## cubic Ru3Cu (Pm-3m)
GGA-PBE results
remark: doubtful: it includes the strain energy of another functional's geometry
energy of mixing from Cu and Ru in the Fm-3m structure: 280.6 meV/atom

## tetragonal RuCu (P4/mmm)
GGA-PBE results
remark: doubtful: it includes the strain energy of another functional's geometry
energy of mixing from Cu and Ru in the Fm-3m structure: 331.9 meV/atom